Calculations on Ir₄RhY₂B₄ (space group Fmmm, orthorhombic) with r²SCAN yield a L* value of 76, an a* coordinate in CIELAB color space of -2, a color parameter b* of 4 and a metric chroma C*_ab of 4.
With r²SCAN+rVV10, we obtain for CoLa₂Sb₄ (space group P4̄m2, tetragonal) a ρλ figure of merit along the worst transport axis of 257 ×10⁻¹⁶ Ω m².
With r²SCAN, we obtain for CoMnTi₂ (space group P4/mmm, tetragonal) a mean atoms-in-molecules (AIM) charge on Ti of 1.25 e, a mean atoms-in-molecules (AIM) charge on Mn of -1.05 e and a mean atoms-in-molecules (AIM) charge on Co of -1.45 e.
Calculations on HgPbF₆ (space group R3̄, rhombohedral) with r²SCAN yield a ⟨V_Bader⟩(Pb) of 13.1 Å^3, a ⟨V_Bader⟩(Hg) of 18.2 Å^3 and a ⟨V_Bader⟩(F) of 16.0 Å^3.
With r²SCAN, we obtain for SnAg₂LaSi (space group I4mm, tetragonal) an imaginary part of the dielectric constant due to interband transitions at 0.5 eV of 9.1, an imaginary part of the dielectric constant due to interband transitions at 0.75 eV of 36, an imaginary part of the dielectric constant due to interband transitions at 1 eV of 36, an imaginary part of the dielectric constant due to interband transitions at 1.25 eV of 25, an imaginary part of the dielectric constant due to interband transitions at 1.5 eV of 18 and an imaginary part of the dielectric constant due to interband transitions at 2 eV of 17.
Calculations on Rh₂Rb₃H₉ (space group P6₃/mmc, hexagonal) with r²SCAN yield a V_zz(Rh) of -6.14 ×10²¹ V/m² and an electric field gradient asymmetry η at the rhodium nucleus of 0.00.
Calculations on C₁₃H₉N₅O₅Zn (space group C2/c, monoclinic) with r²SCAN+rVV10 shifted to the HSE06 gap yield a threshold energy for direct absorption of 1 per micrometer of 4.32 eV, a computed energy difference ΔE (absorption onset minus band gap) of 0.16 eV, a threshold energy for direct absorption of 10 per micrometer of 4.36 eV, an absorption coefficient at 589 nm from direct transitions of 0.00 per μm and a photovoltaic efficiency limit of a 0.5 μm film from direct optical transitions of 0.0 %.
Calculations on Lu2Pd2O7 (space group Fd-3m) with r²SCAN yield a minimum palladium–oxygen bond distance d_min of 2.00 Å and a minimum lutetium–oxygen bond distance d_min of 2.17 Å.